| Crystal | Symmetry | Case | Theory | Result |
|---|---|---|---|---|
| MoTiC2 | R-3m | - | GGA-PBEsol | D(E) averaged from about 0.2 eV below to about 0.2 eV above EF 0.342 states/eV per atom; mean Fermi velocity ⟨vF⟩ 5.129 10⁵ m/s |
| hexagonal dicobalt germanide | - | at 4.5 GPa | LDA | D(E) averaged from about 0.2 eV below to about 0.2 eV above EF 1.071 states/eV per atom |